Calculated properties

| Compound | Space group | Functional | Result |
|---|---|---|---|
| Cs₂In₃ | I4/mmm, tetragonal | r2SCAN | bandwidth of hyperbolic dispersion 0.00 eV; chroma C* 3; lightness index L* 79; redness (a*) -2; b* 2; flat-surface solar absorptance 49 % |
| Li6HgBi | R-3m | r2SCAN+rVV10 | bandwidth of hyperbolic dispersion 0.00 eV; chroma C* 20; lightness index L* 57; redness (a*) 3; b* -20; lowest principal plasma energy 4.87 eV |
| CoSe₂Cl₂ | P2/m, monoclinic | r2SCAN+rVV10 | bandwidth of hyperbolic dispersion 1.09 eV; chroma C* 5; lightness index L* 63; redness (a*) 1; b* 5; lowest principal plasma energy 0.13 eV |
| KTlGe | P4₂/mmc, tetragonal | r2SCAN+rVV10 | bandwidth of hyperbolic dispersion 2.62 eV; chroma C* 2; lightness index L* 87; redness (a*) 0.00; b* -2; lowest principal plasma energy 0.14 eV |
| Li₃CuZn₅ | P3̄m1, trigonal | r2SCAN | bandwidth of hyperbolic dispersion 0.00 eV; chroma C* 4; lightness index L* 89; redness (a*) 1; b* 4; lowest principal plasma energy 6.01 eV |
| Na₃RhSi | P4/nmm, tetragonal | r2SCAN | bandwidth of hyperbolic dispersion 0.00 eV; chroma C* 9; lightness index L* 78; redness (a*) 6; b* 7; lowest principal plasma energy 2.94 eV |
| AgInSn | Fmmm | r2SCAN | bandwidth of hyperbolic dispersion 0.00 eV; chroma C* 2; lightness index L* 91; redness (a*) 0.00; b* 2; lowest principal plasma energy 6.95 eV |
| Ca₄O₃ | R3̄m, rhombohedral | r2SCAN+rVV10 | bandwidth of hyperbolic dispersion 0.00 eV; chroma C* 13; lightness index L* 36; redness (a*) 13; b* -1; flat-surface solar absorptance 75 % |
| PtTlPb | F4̄3m, cubic | r2SCAN | bandwidth of hyperbolic dispersion 0.00 eV; chroma C* 9; lightness index L* 91; redness (a*) -3; b* 9; lowest principal plasma energy 6.35 eV |
| Au₂HgSn₃ | P6₃/mcm, hexagonal | r2SCAN+rVV10 | bandwidth of hyperbolic dispersion 0.00 eV; chroma C* 4; lightness index L* 91; redness (a*) -2; b* 3; lowest principal plasma energy 6.28 eV |
| Au₂Ga₂Sb | I4/mmm, tetragonal | r2SCAN | bandwidth of hyperbolic dispersion 0.00 eV; chroma C* 1; lightness index L* 87; redness (a*) 1; b* 0.00; lowest principal plasma energy 6.18 eV |
| LiMg₂Pt₂P₂ | P4̄m2, tetragonal | r2SCAN | bandwidth of hyperbolic dispersion 0.00 eV; chroma C* 8; lightness index L* 66; redness (a*) -2; b* 7; lowest principal plasma energy 4.43 eV |
| BaGe₃ | P6₃/mmc, hexagonal | r2SCAN+rVV10 | bandwidth of hyperbolic dispersion 1.43 eV; chroma C* 1; lightness index L* 78; redness (a*) -1; b* -1; lowest principal plasma energy 2.64 eV |
| Nb5N7 | C2/m | r2SCAN | bandwidth of hyperbolic dispersion 0.80 eV; chroma C* 6; lightness index L* 66; redness (a*) 6; b* 2; lowest principal plasma energy 1.94 eV |
| Nb₉Pd | R3̄m, rhombohedral | r2SCAN+rVV10 | bandwidth of hyperbolic dispersion 0.00 eV; chroma C* 6; lightness index L* 84; redness (a*) 2; b* 6; lowest principal plasma energy 4.05 eV |
| Y₄CdTe₃ | Pm3̄m, cubic | r2SCAN+rVV10 | bandwidth of hyperbolic dispersion 0.00 eV; chroma C* 2; lightness index L* 59; redness (a*) 2; b* 0.00; lowest principal plasma energy 2.78 eV |
| YPtP | P6̄m2, hexagonal | r2SCAN | bandwidth of hyperbolic dispersion 0.00 eV; chroma C* 7; lightness index L* 70; redness (a*) 4; b* 6; lowest principal plasma energy 4.15 eV |
| MgRh6P4 | P-6m2 | r2SCAN+rVV10 | bandwidth of hyperbolic dispersion 0.00 eV; chroma C* 3; lightness index L* 73; redness (a*) 3; b* -1; flat-surface solar absorptance 49 % |
| Mg₂HgIn | I4/mmm, tetragonal | r2SCAN | bandwidth of hyperbolic dispersion 0.00 eV; chroma C* 6; lightness index L* 89; redness (a*) 5; b* -3; lowest principal plasma energy 9.56 eV |
| ZrSiSe | P4/nmm, tetragonal | r2SCAN+rVV10 | bandwidth of hyperbolic dispersion 0.01 eV; chroma C* 2; lightness index L* 71; redness (a*) -2; b* 1; lowest principal plasma energy 1.27 eV |
| Li2Mg2HgCd5 | R-3m | r2SCAN | bandwidth of hyperbolic dispersion 0.00 eV; chroma C* 3; lightness index L* 91; redness (a*) -1; b* -2; lowest principal plasma energy 6.55 eV |
| SbTe | Fm-3m | r2SCAN+rVV10 | bandwidth of hyperbolic dispersion 0.00 eV; chroma C* 3; lightness index L* 96; redness (a*) 1; b* 2; lowest principal plasma energy 10.41 eV |
| Mg2InGa | P4/mmm | r2SCAN | bandwidth of hyperbolic dispersion 0.00 eV; lightness index L* 91; lowest principal plasma energy 8.92 eV |
| CaYPd₂ | Fm3̄m, cubic | r2SCAN | bandwidth of hyperbolic dispersion 0.00 eV; chroma C* 18; lightness index L* 79; redness (a*) 4; b* 18; lowest principal plasma energy 5.79 eV |